1. Y3RuAu2 (space group P4/mmm), (101) surface, 9.9 Å film: vdW-DF2 calculated band gap Eg 0.0 eV
2. NaLiCaBr4 (space group Cm): HSE06 calculated band gap Eg 5.7 eV
3. BaRh3Ge2 (space group P6/mmm): HSE06 calculated band gap Eg 0.0 eV
4. HfZrPtSe6 (space group Cm), free-standing 2D crystal, 2 ML: HSE12+SOC calculated band gap Eg 1.4 eV
5. NiRhF6 (space group R-3), (10-10) surface, 5.7 Å film: HSE12s calculated band gap Eg 2.9 eV
6. Mg5Zn4 (space group I4/mmm), (100) facet, thickness t = 13.1 Å: r²SCAN+D3(BJ)-ATM calculated band gap Eg 0.0 eV
7. Pd3Cu2Sb (space group P2/m): r2SCAN calculated band gap Eg 0.0 eV
8. Sr2SnRuO6 (space group C2/m): MGGAC calculated band gap Eg 0.0 eV
9. CaNiGa2 (space group Cmcm): PBEsol calculated band gap Eg 0.0 eV
10. Ti3Mo2 (space group R-3m), (0001) facet, thickness t = 4.6 Å: HSE06 calculated band gap Eg 0.0 eV
11. ScInGa2Al3N7 (space group Cm): HSE06 calculated band gap Eg 3.3 eV
12. FeCo5Ga6 (space group Immm): HSE06 calculated band gap Eg 0.0 eV